{"formula": "AlN", "case": "Cr_Al, charge -2, spin 5/2, about C3v symmetry, nucleus: Al with 4 N at 1.81 to 1.92 Å, 3.09 Å from the atom with the most spin, mean of 6 alike", "xc": "PBEsol on HSE06 geometries", "remark": "the isotropic part lacks core polarization", "isotropic ²⁷Al HFCC [MHz]": 2.89, "b(²⁷Al) = (A∥ − A_iso)/2 [MHz]": 0.57}
{"formula": "sapphire (Al2O3)", "case": "(Zr_Al–Ca_Al) defect complex, charge +2, spin 1, about C1 symmetry, nucleus: Al with 6 O at 1.80 to 2.19 Å, 2.19 Å from the atom with the most spin", "xc": "PBEsol on HSE06 geometries", "remark": "the isotropic part lacks core polarization", "isotropic ²⁷Al HFCC [MHz]": -6.89, "b(²⁷Al) = (A∥ − A_iso)/2 [MHz]": 0.09}